- monoclinic HfO2 (space group P21/c), In on Hf's site, charge +1, spin 1, about C1 symmetry, nucleus: O with 2 Hf at 2.07 to 2.10 Å, 1 O at 2.32 Å and 1 In at 2.50 Å, 2.98 Å from the atom with the most spin: r2SCAN on HSE06 geometries (remark: a lower, rearranged state exists; in a test radical the isotropic part was over 25% off the all-electron value) ¹⁷O hyperfine coupling (A_xx + A_yy + A_zz)/3 -39.2 MHz, electron–nuclear dipolar coupling constant T for ¹⁷O (A∥ = A_iso + 2T) -43.4 MHz
- InGaZnO₄ (indium gallium zinc oxide) (space group P2/m), Al at the Ga position neighboring interstitial O, Ga and Zn ordered in rows, charge +1, spin 1/2, about Cs symmetry, nucleus: O with 1 Zn at 2.00 Å and 3 In at 2.15 to 2.18 Å, 3.77 Å from the atom with the most spin, mean of 2 alike: DD-PBE0 on HSE06 geometries ¹⁷O hyperfine coupling (A_xx + A_yy + A_zz)/3 -5.28 MHz, electron–nuclear dipolar coupling constant T for ¹⁷O (A∥ = A_iso + 2T) -4.81 MHz, ¹⁷O C_Q 0.81 MHz, Voronoi atomic spin population ρ 0.027 electrons
- alpha-aluminium oxide, Fe at the Al position, charge -2, spin 3/2, about C3 symmetry, nucleus: O with 3 Al at 1.77 to 1.87 Å and 1 Fe at 2.02 Å, 2.02 Å from the atom with the most spin, mean of 3 alike: DFT-HSE06 ¹⁷O hyperfine coupling (A_xx + A_yy + A_zz)/3 -6.79 MHz, electron–nuclear dipolar coupling constant T for ¹⁷O (A∥ = A_iso + 2T) -1.47 MHz, ¹⁷O C_Q 2.14 MHz, electric field gradient asymmetry parameter 0.76, Voronoi atomic spin population ρ 0.024 electrons, s-projected spin magnetization within the atom's PAW sphere 0.002 electrons
- low quartz (silicon dioxide), C at the Si position neighboring C at the Si position, charge +1, spin 1/2, about C1 symmetry, nucleus: O with 2 Si at 1.61 Å, 2.61 Å from the atom with the most spin: r2SCAN on HSE06 geometries (remark: in a test radical the isotropic part was over 25% off the all-electron value) ¹⁷O hyperfine coupling (A_xx + A_yy + A_zz)/3 -3.15 MHz, electron–nuclear dipolar coupling constant T for ¹⁷O (A∥ = A_iso + 2T) -8.66 MHz
- sinoite (disilicon dinitride oxide), oxygen divacancy, charge +1, spin 1/2, about Cs symmetry, nucleus: O with 2 Si at 1.63 to 1.64 Å, 3.68 Å from the atom with the most spin, mean of 2 alike: DFT-HSE06 (remark: this charge is never the stable one) ¹⁷O hyperfine coupling (A_xx + A_yy + A_zz)/3 -3.13 MHz, electron–nuclear dipolar coupling constant T for ¹⁷O (A∥ = A_iso + 2T) -0.43 MHz, ¹⁷O C_Q -5.74 MHz, electric field gradient asymmetry parameter 0.06, Voronoi atomic spin population ρ 0.003 electrons, spin-up minus spin-down p occupation in the atom's PAW sphere 0.002 electrons
- wurtzite zinc(II) oxide (space group P6₃mc), Mg at the Zn position neighboring a Zn vacancy defect, charge +1, spin 3/2, about Cs symmetry, nucleus: O with 3 Zn at 2.01 to 2.02 Å, 3.63 Å from the atom with the most spin: r2SCAN on HSE06 geometries (remark: in a test radical the isotropic part was over 25% off the all-electron value) ¹⁷O hyperfine coupling (A_xx + A_yy + A_zz)/3 -23.7 MHz, electron–nuclear dipolar coupling constant T for ¹⁷O (A∥ = A_iso + 2T) -27.8 MHz
- ordered Hf₀.₅Zr₀.₅O₂ (space group Pc), O vacancy defect, polar orthorhombic phase, Hf and Zr in alternate (001) planes, charge -1, spin 1/2, on the O site with 2 Hf and 2 Zr at a mean 2.19 Å, about C1 symmetry, nucleus: O with 2 Zr at 2.01 to 2.22 Å and 1 Hf at 2.08 Å, 2.22 Å from the atom with the most spin: r2SCAN on HSE06 geometries (remark: in a test radical the isotropic part was over 25% off the all-electron value) ¹⁷O hyperfine coupling (A_xx + A_yy + A_zz)/3 -12.3 MHz, electron–nuclear dipolar coupling constant T for ¹⁷O (A∥ = A_iso + 2T) -3.22 MHz
- rutile stannic oxide, Ga at the Sn position, charge +1, spin 1, about C2v symmetry, nucleus: O with 1 Ga at 1.98 Å and 2 Sn at 2.09 Å, 2.8 Å from the atom with the most spin, mean of 2 alike: DFT-HSE06 ¹⁷O hyperfine coupling (A_xx + A_yy + A_zz)/3 -3.30 MHz, electron–nuclear dipolar coupling constant T for ¹⁷O (A∥ = A_iso + 2T) -2.91 MHz, ¹⁷O C_Q 6.37 MHz, electric field gradient asymmetry parameter 0.15, Voronoi atomic spin population ρ 0.047 electrons, s-projected spin magnetization within the atom's PAW sphere 0.001 electrons
- HfSiO4 (space group I41/amd), B on Si's site, charge +1, spin 1, about C2v symmetry, nucleus: O with 1 B at 1.41 Å and 2 Hf at 2.17 to 2.28 Å, 2.46 Å from the atom with the most spin, mean of 2 alike: PBEsol on HSE06 geometries (remark: a lower, rearranged state exists; another electronic state than HSE06's) ¹⁷O hyperfine coupling (A_xx + A_yy + A_zz)/3 -1.59 MHz, electron–nuclear dipolar coupling constant T for ¹⁷O (A∥ = A_iso + 2T) 6.87 MHz, ¹⁷O C_Q -2.13 MHz, Voronoi atomic spin population ρ 0.176 electrons
- monoclinic zirconium oxide (space group P2₁/c), O vacancy defect, charge +1, spin 1/2, on the O site with 3 Zr at a mean 2.09 Å, about C1 symmetry, nucleus: O with 4 Zr at 2.10 to 2.28 Å, 4.98 Å from the atom with the most spin: DD-PBE0 on HSE06 geometries ¹⁷O hyperfine coupling (A_xx + A_yy + A_zz)/3 -5.79 MHz, electron–nuclear dipolar coupling constant T for ¹⁷O (A∥ = A_iso + 2T) -1.26 MHz, Voronoi atomic spin population ρ 0.009 electrons
- cubic yttrium(III) oxide, N at the O position, charge 0, spin 1/2, about C1 symmetry, nucleus: O with 4 Y at 2.26 to 2.33 Å, 3.04 Å from the atom with the most spin: PBEsol on HSE06 geometries ¹⁷O hyperfine coupling (A_xx + A_yy + A_zz)/3 -8.12 MHz, electron–nuclear dipolar coupling constant T for ¹⁷O (A∥ = A_iso + 2T) -6.81 MHz, ¹⁷O C_Q 0.79 MHz, Voronoi atomic spin population ρ 0.043 electrons
- cubic indium sesquioxide, Si at the In position neighboring interstitial O, charge +2, spin 1/2, on the In site with 6 O at a mean 2.19 Å, about C1 symmetry, nucleus: O with 1 Si at 1.77 Å and 2 In at 2.21 to 2.25 Å, 2.36 Å from the atom with the most spin: r2SCAN on HSE06 geometries (remark: in a test radical the isotropic part was over 25% off the all-electron value) ¹⁷O hyperfine coupling (A_xx + A_yy + A_zz)/3 -18.5 MHz, electron–nuclear dipolar coupling constant T for ¹⁷O (A∥ = A_iso + 2T) -17.2 MHz
- β-gallia (space group C2/m), Mg at the Ga position neighboring an O vacancy defect, charge 0, spin 1/2, on the O site with 3 Ga at a mean 1.91 Å and the Ga site with 6 O at a mean 2.00 Å, about C1 symmetry, nucleus: O with 3 Ga at 1.84 to 1.95 Å, 1.84 Å from the atom with the most spin: DFT-HSE06 (remark: this charge is never the stable one) ¹⁷O hyperfine coupling (A_xx + A_yy + A_zz)/3 -48.4 MHz, electron–nuclear dipolar coupling constant T for ¹⁷O (A∥ = A_iso + 2T) -10.2 MHz, ¹⁷O C_Q 6.75 MHz, electric field gradient asymmetry parameter 0.15, Voronoi atomic spin population ρ 0.062 electrons, s-projected spin magnetization within the atom's PAW sphere 0.006 electrons
- rutile titania (space group P4₂/mnm), F at the O position, charge 0, spin 1/2, about Cs symmetry, nucleus: O with 3 Ti at 1.88 to 1.98 Å, 1.98 Å from the atom with the most spin: DFT-HSE06 ¹⁷O hyperfine coupling (A_xx + A_yy + A_zz)/3 7.16 MHz, electron–nuclear dipolar coupling constant T for ¹⁷O (A∥ = A_iso + 2T) -3.70 MHz, Voronoi atomic spin population ρ 0.020 electrons, s-projected spin magnetization within the atom's PAW sphere -0.001 electrons, spin-up minus spin-down p occupation in the atom's PAW sphere -0.008 electrons
- zinc-blende carborundum, O at the C position neighboring a Si vacancy defect, 3C polytype, charge 0, spin 1, about C3v symmetry, nucleus: O with 3 Si at 1.83 Å, part of the defect, 3.46 Å from the atom with the most spin: DD-PBE0 on HSE06 geometries ¹⁷O hyperfine coupling (A_xx + A_yy + A_zz)/3 3.92 MHz, electron–nuclear dipolar coupling constant T for ¹⁷O (A∥ = A_iso + 2T) 0.05 MHz, ¹⁷O C_Q 7.05 MHz, Voronoi atomic spin population ρ 0.002 electrons
- rutile germanium oxide (space group P4₂/mnm), Cu at the Ge position, charge -1, spin 1, about D2h symmetry, nucleus: O with 2 Ge at 1.84 Å and 1 Cu at 1.96 Å, 1.96 Å from the atom with the most spin, mean of 2 alike: r2SCAN on HSE06 geometries (remark: in a test radical the isotropic part was over 25% off the all-electron value) ¹⁷O hyperfine coupling (A_xx + A_yy + A_zz)/3 -43.9 MHz, electron–nuclear dipolar coupling constant T for ¹⁷O (A∥ = A_iso + 2T) -10.4 MHz